Simulation summary

Crystal, System, Functional, Remark, "Average energy of the spin-minority Mo d-derived level within the conduction band, referenced to the valence-band maximum [eV]", Bottom of the minority-spin Mo d level in the conduction band above the valence band edge [eV], Upper edge of the minority-spin Mo d resonance in the conduction band relative to the VBM [eV], Electron occupancy of the spin-down (minority) Mo d level in the conduction band [%], Mo character of the minority-spin Mo d resonance in the conduction band [%]
α-Ga2O3 (R-3c) with Mo on 6.25% of the Ga sites (2.6×10²¹ cm⁻³), "periodic array of neutral dopants, at the undoped r2SCAN lattice, no spin-orbit coupling", HSE06 on r2SCAN geometries, not checked against measurements, 6.96, 6.70, 7.15, 0.0, 78